Simulation summary

compound  system  functional  remark  smallest-magnitude principal value of the ⁷⁵As hyperfine tensor [MHz]  intermediate-magnitude principal value of the ⁷⁵As hyperfine tensor [MHz]  ⁷⁵As hyperfine principal component Azz (largest in magnitude) [MHz]
zinc blende gallium arsenide  W at an interstitial site, charge +2, spin 1, about C3v symmetry, nucleus: As with 4 Ga at 2.38 to 2.47 Å, 5.07 Å from the atom with the most spin, mean of 3 alike  HSE06  the isotropic part lacks core polarization; in a test radical the isotropic part was over 25% off the all-electron value  13.3  13.4  23.7